Computed values

Y4FeRuNi2 (space group I4/mmm), -2.25% biaxial strain in the (110) plane | r2SCAN | ε_zz (z normal to the (110) plane): 1.413 %